DFT results

According to r2SCAN ΔSCF on r2SCAN+rVV10 geometries, a C atom (bonded to 3 H and Si; one of 3 alike) of intact adsorbed SiHMe3 on amorphous HfO2 surface with F at an areal density of 6.7 atoms/nm² (0.84 nm⁻² coverage) (remark: its lab check passed, but had no case like this; one small patch, and a learned potential made the glass; the surface is metastable, as it has a lower form) has a BE(C 1s) relative to E_vac of the surface prior to adsorption (single-line experimental calibration) of 289.89 eV.